DFT results

Q: What does PBEsol ΔSCF on r2SCAN+rVV10 geometries give for a surface Zn atom (bonded to 4 O, and to O of the adsorbate; 1.3 Å below the adsorbate-free surface's top heavy atom) beside reacted hexafluoroacetylacetone (enol) (split into C5HF6O2 (on Zn) and H (on O)) on hydroxylated w-ZnO(10-10), 3.0 OH_t + 3.0 OH_b + 3.0 H2O per nm² (adsorption density 0.75 nm⁻²) (remark: its lab check passed, but had no case like this; its calibration, in a metal, may not carry over; other products may be lower)?
A: The Zn 2p3/2 core-level binding energy (CLBE, from the surface's pre-adsorption vacuum level, aligned to one measured peak) is 1025.82 eV.